1. Cu₃AgGe₂S₆ (P1): HSE06 hybrid DFT energy of mixing from Cu2GeS3 and Ag2GeS3 in the Cc structure 10.10 meV/atom
2. CuAg₃Ge₂S₆ (P1): BEEF-vdW (remark: doubtful: it includes the strain energy of another functional's geometry) energy of mixing from Cu2GeS3 and Ag2GeS3 in the Cc structure 5.262 meV/atom